Calculated properties

| Crystal | Space group | Case | Method | Remark | Result |
|---|---|---|---|---|---|
| magnesium ruthenium germanide MgRu2Ge2 | I4/mmm | - | HISS | - | electronic DOS in a window of about ±0.4 eV centered on the Fermi energy 0.173 states/eV per atom |
| In3Al2NP4 | Cm | neutral Li interstitial, 30-atom cell, from the pure elements | BLYP+D3 | doubtful: it includes the strain energy of another functional's geometry | defect formation enthalpy ΔHf -0.01 eV |
| ScAs3S6 | P21/m | silicon substitutional on arsenic (SiAs) (site 3 of 3), 1 in 12 | HSE06+D3(BJ) | doubtful: it includes the strain energy of another functional's geometry | ΔE_sub -0.16 eV |
| iridium indium oxide IrInO4 | P21/c | (001) surface plane, 10.5 Å film | CHGNet 0.3.0 (machine-learned potential) | - | surface energy per unit area 0.83 J/m2 |
| Y3NiZn2Al3 intermetallic | P-62m | - | WC | - | electronic DOS in a window of about ±0.4 eV centered on the Fermi energy 0.660 states/eV per atom |
| Pt2Hf2Se5Te3 | Pm | neutral vacancy on the tellurium sublattice (VTe) (site 3 of 3), 24-atom cell | GGA-PBEsol | - | electronic DOS in a window of about ±0.4 eV centered on the Fermi energy 0.292 states/eV per atom |
| Ti2Y2O5S2 | I4/mmm | - | r²SCAN | - | cell volume per atom 14.8 Å³/atom |
| lanthanum silver antimonide LaAg3Sb2 | P-3m1 | - | GGA-PBEsol | - | lowest Γ-point phonon frequency excluding acoustic modes (imaginary reported as negative) 62.25 1/cm |
| SrCaPb intermetallic | Pnma | - | GGA-PBEsol | - | calculated largest spacing between adjacent energy levels near the Fermi level 0.234 eV; calculated highest occupied to lowest unoccupied eigenvalue gap 0.234 eV |
| silver aluminum telluride AgAlTe2 | Pmn21 | (110) surface plane, 7.9 Å film | HSE | - | conduction band minimum below the vacuum level 3.78 eV |
| Y3Ag2Al7 intermetallic | C2/m | cadmium substitutional on aluminum (CdAl) (6-fold site), 1 in 21 | r²SCAN | - | electronic DOS in a window of about ±0.4 eV centered on the Fermi energy 0.365 states/eV per atom |
| UAgCu4 intermetallic | F-43m | tantalum substitutional on uranium (TaU), 1 in 4 | GGA-PBEsol | not the ground state | degree of spin polarisation around EF 65.55 % |
| Sc4RhInGa2 intermetallic | R-3m | (10-10) surface plane, 5.5 Å film | GGA-PBEsol | doubtful: this method may have relaxed the cell to another structure than the given one | work function φ 3.33 eV |
| V8Cr intermetallic | I4/mmm | (101) surface plane, 8.4 Å film | r²SCAN | - | work function φ 3.81 eV |
| tantalum tungsten molybdenum sulfide TaWMo3S10 | Cm | - | LDA | - | calculated band gap 0.00 eV |
| LaPt6Ga4 intermetallic | P-6m2 | - | r²SCAN | - | unit cell dimension a 7.315 Å; lattice parameter c 3.975 Å |